DFT results

When Mn-for-Ni substitution at the Σ5 (310)[001] symmetric tilt grain boundary in NiAl of CsCl type (one segregated atom for every 0.78 nm² of boundary) is calculated with DFT (r2SCAN) (remark: not checked against measurements; the host has moments that may be an artifact), the effect of solute on work of separation, per solute atom, Rice-Wang (positive = cohesion-enhancing, negative = embrittling), without solute rearrangement to other surface sites is -0.04 eV, the ΔW_sep (solute at its as-cleaved surface site) is -0.01 J/m² and the ΔE_seg,surf vs substitutional site in bulk NiAl, as-cleaved solute position, negative if bound is -0.73 eV.

We ran binary-encounter-Bethe (BEB) theory on Hartree-Fock orbitals with an ωB97M-V threshold on gaseous Sn(hmds)2 (name: bis(bis(trimethylsilyl)amido)tin) (remark: not checked against measurements) and found that its total electron ionization cross section at 8 eV is 0.0383 Å², its total electron ionization cross section at 10 eV is 0.591 Å², its total electron ionization cross section at 12 eV is 1.87 Å², its total electron ionization cross section at 15 eV is 6.28 Å², its total electron ionization cross section at 20 eV is 19.1 Å² and its total electron ionization cross section at 30 eV is 37.0 Å².

We ran LAK on r2SCAN geometries on an O atom (bonded to 3 Ga; 2.87 Å from the defect) at an O vacancy (charge +2; the missing O was bonded to 1 In and 2 Ga; nearest metals In at 2.3 Å, Ga at 2.5 Å, Zn at 2.9 Å, Ga at 3.1 Å and Ga at 3.5 Å) in amorphous InGaZnO4 of low density (5.53 g/cm³) (remark: such values missed their lab check; a learned potential made the glass) and found that its ¹⁷O quadrupole coupling constant (C_Q) is 4.26 MHz.

When a substitutional Sb impurity at the Mg site in MgO (Fm-3m, no. 225) (+3 charge state, 1 × 10²⁰ defects per cm³, excluding phonon scattering by free carriers) is calculated with HSE06 (partly with r2SCAN force constants) + T-matrix and Boltzmann transport (remark: the same calculation in r2SCAN missed its lab check on dopants that give free carriers; the defect's scattering is probably a little low), the relative reduction in κph (300 K) is 33 % and the increase in inverse thermal conductivity at room temperature is 8.9 m K/kW.